DFT results

When dissociative electron attachment to gas-phase W(C2H4)(CO)4 producing W(CO)4⁻ and C2H4 is calculated with B2GP-PLYP-D3(BJ)//ωB97X-D3(BJ) (remark: not checked against measurements), the minimum energy thermochemically required for the reaction at 0 K is -0.19 eV.
When dissociative ionization of gaseous GeO(OH)2 to GeO(OH)⁺ + OH + 2e⁻ by electron impact is calculated with PBE0-D3(BJ)//ωB97X-D3(BJ) (remark: not checked against measurements), the minimum energy thermochemically required for the reaction at 0 K is 13.15 eV.
We ran B2GP-PLYP-D3(BJ)//ωB97X-D3(BJ) on the gas-phase ion-pair formation e⁻ + CuCl(NMe3) → CuCl⁻ + NMe3⁺ + e⁻ (remark: not checked against measurements) and found that its minimum energy thermochemically required for the reaction at 0 K is 8.40 eV.
When the gas-phase dissociative ionization e⁻ + Ga(MeCp)Me2 → GaMe2 + MeCp⁺ + 2 e⁻ is calculated with PBE0-D3(BJ)//ωB97X-D3(BJ) (remark: not checked against measurements; a ground state's spin is unsure), the minimum energy thermochemically required for the reaction at 0 K is 10.73 eV.